Simulation summary

MACE-MPA-0 (machine-learned potential) run on Nb3Mo4 [R3m], neutral Mo-on-Nb antisite (site 3 of 3), 28-atom cell, Mo-rich finished: ΔEf = -0.2 eV
DFT (PBEsol) run on TlMnVBr6 [P312], neutral H interstitial, 27-atom cell, from the pure elements finished: ΔEf = 0.8 eV
DFT (r2SCAN) run on HfZrMnFe [F-43m, cubic], neutral zirconium on the hafnium site (Zr(Hf)), 32 atoms per supercell, pure elements as reference (remark: doubtful: the cell may not be fully relaxed) finished: ΔEf = -0.2 eV
PET-OMat-S (machine-learned potential) run on Mn₃Ga₄ [R-3m, rhombohedral], neutral gallium-site vacancy (V(Ga)) (11-fold site), in the gallium-rich limit, using a cell of 28 atoms finished: ΔEf = 1.6 eV
SevenNet-0 (machine-learned potential) run on Mg₂InN [R-3m, rhombohedral], neutral magnesium on the indium site (Mg(In)), 28 atoms per supercell, pure elements as reference finished: ΔEf = 0.0 eV
hybrid DFT (HSE06) run on Zr₃MoC₂N₂ [P1, triclinic], neutral zirconium on the molybdenum site (Zr(Mo)), 32 atoms per supercell, pure elements as reference (remark: doubtful: it includes the strain energy of another functional's geometry) finished: ΔEf = -3.3 eV
hybrid DFT (HSE06) run on Hf3Zr3MnSn2 [P31m], neutral Sn interstitial, 27-atom cell, from the pure elements (remark: doubtful: it includes the strain energy of another functional's geometry) finished: ΔEf = 2.4 eV
vdW-DF2 run on Au₆AgSn [P-6m2, hexagonal], neutral gold-site vacancy (V(Au)) (site 2 of 2), 24 atoms per supercell, pure elements as reference (remark: doubtful: it includes the strain energy of another functional's geometry) finished: ΔEf = -0.7 eV
r2SCAN+SOC run on TiNbZnSn [Pmmm, orthorhombic], neutral niobium-site vacancy (V(Nb)), 32 atoms per supercell, pure elements as reference finished: ΔEf = 0.8 eV
DFT (r2SCAN) run on TaRuFeAl [F-43m, cubic], neutral iron on the tantalum site (Fe(Ta)), 32 atoms per supercell, pure elements as reference finished: ΔEf = 1.8 eV
BEEF-vdW run on Zr₃CoSi₃ [C2/m, monoclinic], neutral zirconium-site vacancy (V(Zr)) (8-fold site), 42 atoms per supercell, pure elements as reference (remark: doubtful: it includes the strain energy of another functional's geometry) finished: ΔEf = 4.0 eV
DFT (PBEsol) run on CaCo₂As₂ [I4/mmm, tetragonal], neutral arsenic-site vacancy (V(As)), 25 atoms per supercell, pure elements as reference finished: ΔEf = 3.1 eV
PET-OMat-S (machine-learned potential) run on GaAl₃B₂P₆ [C2, monoclinic], neutral aluminum-site vacancy (V(Al)) (site 1 of 3), 36 atoms per supercell, pure elements as reference finished: ΔEf = 3.5 eV
PET-OMAD-S (machine-learned potential) run on Ru [R-3m, rhombohedral], neutral vacancy (V(Ru)) (site 2 of 2), 36 atoms per supercell, pure elements as reference finished: ΔEf = 2.9 eV
DFT (PBEsol) run on Sr₂MnTe₂F₂ [P-4m2, tetragonal], neutral strontium on the manganese site (Sr(Mn)), 28 atoms per supercell, pure elements as reference finished: ΔEf = -1.4 eV
DFT-LDA run on MnAu₅Zn₂ [Pbam, orthorhombic], neutral manganese-site vacancy (V(Mn)), 32 atoms per supercell, pure elements as reference (remark: doubtful: it includes the strain energy of another functional's geometry) finished: ΔEf = 0.7 eV
hybrid DFT (HSE06) run on Pt₇Ge [Fm-3m, cubic], neutral platinum-site vacancy (V(Pt)) (next to 12 Pt), in the platinum-rich limit, using a cell of 32 atoms (remark: doubtful: it includes the strain energy of another functional's geometry) finished: ΔEf = 0.9 eV
DFT-LDA run on VPd₁₂Ag₃ [P4/mmm, tetragonal], neutral silver-site vacancy (v(Ag)) (site 2 of 2), 32 atoms per supercell, pure elements as reference (remark: doubtful: it includes the strain energy of another functional's geometry) finished: ΔEf = 2.0 eV
DFT (r2SCAN) run on Ba2TlNbO6 [R-3], neutral O vacancy, 30-atom cell, from the pure elements finished: ΔEf = 2.4 eV
hybrid DFT (HSE06) run on Ta₄WRu₃ [I4/mmm, tetragonal], neutral ruthenium-site vacancy (V(Ru)) (14-fold site), 32 atoms per supercell, pure elements as reference (remark: doubtful: it includes the strain energy of another functional's geometry) finished: ΔEf = 2.1 eV
DFT (r2SCAN) run on TiNbW2Al12 [Pmmm], neutral W-on-Al antisite (site 1 of 6), 32-atom cell, from the pure elements finished: ΔEf = 1.2 eV
SevenNet-0 (machine-learned potential) run on NaGaGeO₄ [I-4, tetragonal], neutral oxygen self-interstitial (Oᵢ), 35 atoms per supercell, pure elements as reference finished: ΔEf = 1.6 eV
DFT (r2SCAN) run on TiNb₁₂Al₃ [Pmmm, orthorhombic], neutral niobium-site vacancy (V(Nb)) (site 2 of 5), 32 atoms per supercell, pure elements as reference finished: ΔEf = 2.3 eV
DFT (PBEsol) run on Sc₂IrO₆ [P4₂/mnm, tetragonal], neutral scandium on the iridium site (Sc(Ir)), 36 atoms per supercell, pure elements as reference finished: ΔEf = -4.5 eV